Calculated properties

We ran DD-PBE0 on HSE06 geometries on substitutional Sn on the As site in GaAs (charge 0, spin 1/2, about C1 symmetry, nucleus: As with 4 Ga at 2.45 to 2.47 Å, 4.05 Å from the atom with the most spin) (remark: probably depends on the cell's size; sensitive to the k-mesh) and found that its ⁷⁵As NQCC is 14.8 MHz and its ∫(ρ↑ − ρ↓) dV over the atom's Voronoi cell is 0.048 electrons.